{"compound": "wz-AlN with Sc on 50% of all cation sites, ordered into alternate cation layers along c", "system": "stress-free, Al24Sc24N48 cell, uniform polarization reversal through the layered hexagonal structure", "method": "r2SCAN+rVV10", "remark": "this method missed its lab check; real films switch at far lower fields", "Ec,int from the path's maximum slope, forward direction [MV/cm]": 12.7, "intrinsic switching field from the maximum slope of the energy path, backward [MV/cm]": 12.7}
{"compound": "Ce-substituted Pca2₁ Hf0.5Zr0.5O2, 6.25% of cation sites", "system": "(001) film at 0% biaxial strain, one quasi-random Hf15Zr15Ce2O64 cell, uniform polarization reversal with the polar and spacer layers swapping roles", "method": "PBEsol", "remark": "the same calculation in r2SCAN+rVV10 missed its lab check; real films switch at far lower fields", "Ec,int from the path's maximum slope, forward direction [MV/cm]": 12.0, "intrinsic switching field from the maximum slope of the energy path, backward [MV/cm]": 11.9}
{"compound": "polar orthorhombic (Pca2_1) ZrO2, Si on 6.25% of cation sites, uncompensated O vacancies on 1.56% of O sites", "system": "stress-free, one quasi-random Zr30Si2O63 cell, uniform polarization reversal with the polar and spacer layers swapping roles", "method": "LDA", "remark": "the same calculation in r2SCAN+rVV10 missed its lab check; real films switch at far lower fields", "Ec,int from the path's maximum slope, forward direction [MV/cm]": 13.6, "intrinsic switching field from the maximum slope of the energy path, backward [MV/cm]": 6.5}
{"compound": "Sc-doped wurtzite GaN with Sc on 12.5% of cation sites", "system": "stress-free, one quasi-random Ga42Sc6N48 cell, uniform polarization reversal through the layered hexagonal structure", "method": "r2SCAN+rVV10", "remark": "this method missed its lab check; real films switch at far lower fields", "Ec,int from the path's maximum slope, forward direction [MV/cm]": 33.2, "intrinsic switching field from the maximum slope of the energy path, backward [MV/cm]": 33.2}
{"compound": "polar orthorhombic (Pca21) HfO2 with Ba on 3.12% of the cation sites and compensating vacancies on 1.56% of the O sites", "system": "(001) film at +2% biaxial strain, one quasi-random Hf31BaO63 cell, uniform polarization reversal through the tetragonal structure", "method": "r2SCAN+rVV10", "remark": "this method missed its lab check; the tetragonal structure is no minimum here, so the path may pass by others; real films switch at far lower fields", "Ec,int from the path's maximum slope, forward direction [MV/cm]": 16.3, "intrinsic switching field from the maximum slope of the energy path, backward [MV/cm]": 22.7}
{"compound": "polar orthorhombic ZrO2 (space group 29) with cation-site Ni at 3.12% and compensating O vacancies on 1.56% of the O sublattice", "system": "stress-free, one quasi-random Zr31NiO63 cell, uniform polarization reversal with the polar and spacer layers swapping roles", "method": "r2SCAN", "remark": "the same calculation in r2SCAN+rVV10 missed its lab check; real films switch at far lower fields", "Ec,int from the path's maximum slope, forward direction [MV/cm]": 9.7, "intrinsic switching field from the maximum slope of the energy path, backward [MV/cm]": 7.0}
{"compound": "polar orthorhombic (Pca21) HfO2 with Ca on 3.12% of the cation sites and compensating vacancies on 1.56% of the O sites", "system": "(111) film at -3% biaxial strain, one quasi-random Hf31CaO63 cell, uniform polarization reversal with the polar and spacer layers swapping roles", "method": "LDA", "remark": "the same calculation in r2SCAN+rVV10 missed its lab check; real films switch at far lower fields", "Ec,int from the path's maximum slope, forward direction [MV/cm]": 10.4, "intrinsic switching field from the maximum slope of the energy path, backward [MV/cm]": 6.5}
{"compound": "cation–anion codoped Pca2₁ Hf0.5Zr0.5O2 (Gd on 6.25% of cation sites, F on 3.12% of anion sites)", "system": "stress-free, one quasi-random Hf15Zr15Gd2O62F2 cell, uniform polarization reversal with the polar and spacer layers swapping roles", "method": "PBEsol", "remark": "the same calculation in r2SCAN+rVV10 missed its lab check; real films switch at far lower fields", "Ec,int from the path's maximum slope, forward direction [MV/cm]": 12.5, "intrinsic switching field from the maximum slope of the energy path, backward [MV/cm]": 8.0}
{"compound": "orthorhombic Pca2₁ Hf0.5Zr0.5O2", "system": "(111) film at +1% biaxial strain, one quasi-random Hf16Zr16O64 cell, uniform polarization reversal through the tetragonal structure", "method": "PBEsol", "remark": "the same calculation in r2SCAN+rVV10 missed its lab check; real films switch at far lower fields", "Ec,int from the path's maximum slope, forward direction [MV/cm]": 13.5, "intrinsic switching field from the maximum slope of the energy path, backward [MV/cm]": 13.3}
{"compound": "polar orthorhombic HfO2 (space group 29) with cation-site Pb at 9.38% and compensating O vacancies on 4.69% of the O sublattice", "system": "stress-free, one quasi-random Hf29Pb3O61 cell, uniform polarization reversal with the polar and spacer layers swapping roles", "method": "r2SCAN", "remark": "the same calculation in r2SCAN+rVV10 missed its lab check; real films switch at far lower fields", "Ec,int from the path's maximum slope, forward direction [MV/cm]": 9.6, "intrinsic switching field from the maximum slope of the energy path, backward [MV/cm]": 5.6}
{"compound": "polar orthorhombic (Pca21) Hf0.5Zr0.5O2 with In on 6.25% of the cation sites and Ta on 6.25% of the cation sites", "system": "stress-free, one quasi-random Hf14Zr14In2Ta2O64 cell, uniform polarization reversal with the polar and spacer layers swapping roles", "method": "r2SCAN", "remark": "the same calculation in r2SCAN+rVV10 missed its lab check; another path to the same state is lower; real films switch at far lower fields", "Ec,int from the path's maximum slope, forward direction [MV/cm]": 13.9, "intrinsic switching field from the maximum slope of the energy path, backward [MV/cm]": 11.4}
{"compound": "Ge-doped wurtzite AlN with Ge on 12.5% of cation sites and charge-compensating vacancies on 4.17% of cation sites", "system": "stress-free, one quasi-random Al40Ge6N48 cell, uniform polarization reversal through the layered hexagonal structure", "method": "r2SCAN+rVV10", "remark": "this method missed its lab check; real films switch at far lower fields", "Ec,int from the path's maximum slope, forward direction [MV/cm]": 30.6, "intrinsic switching field from the maximum slope of the energy path, backward [MV/cm]": 29.0}
{"compound": "polar orthorhombic ZrO2 (space group 29) with cation-site Mg at 3.12% and compensating O vacancies on 1.56% of the O sublattice", "system": "(001) film at +2% biaxial strain, one quasi-random Zr31MgO63 cell, uniform polarization reversal with oxygen crossing the cation planes, through Pbcm", "method": "r2SCAN+rVV10", "remark": "this method missed its lab check; real films switch at far lower fields", "Ec,int from the path's maximum slope, forward direction [MV/cm]": 13.5, "intrinsic switching field from the maximum slope of the energy path, backward [MV/cm]": 13.5}
{"compound": "wurtzite Al0.67Sc0.33N with Be on 6.25% of the cation sites and compensating vacancies on 2.08% of the N sites", "system": "stress-free, one quasi-random Al29Sc16Be3N47 cell, uniform polarization reversal through the layered hexagonal structure", "method": "PBEsol", "remark": "the same calculation in r2SCAN+rVV10 missed its lab check; real films switch at far lower fields", "Ec,int from the path's maximum slope, forward direction [MV/cm]": 9.9, "intrinsic switching field from the maximum slope of the energy path, backward [MV/cm]": 7.3}
{"compound": "Y-doped wurtzite Al0.75Sc0.25N with Y on 2.08% of cation sites", "system": "stress-free, one quasi-random Al35Sc12YN48 cell, uniform polarization reversal through the layered hexagonal structure", "method": "r2SCAN+rVV10", "remark": "this method missed its lab check; real films switch at far lower fields", "Ec,int from the path's maximum slope, forward direction [MV/cm]": 17.5, "intrinsic switching field from the maximum slope of the energy path, backward [MV/cm]": 16.7}
{"compound": "Yb-doped wurtzite GaN with Yb on 33.3% of cation sites", "system": "stress-free, one quasi-random Ga32Yb16N48 cell, uniform polarization reversal through the layered hexagonal structure", "method": "LDA", "remark": "the same calculation in r2SCAN+rVV10 missed its lab check; real films switch at far lower fields", "Ec,int from the path's maximum slope, forward direction [MV/cm]": 21.1, "intrinsic switching field from the maximum slope of the energy path, backward [MV/cm]": 21.2}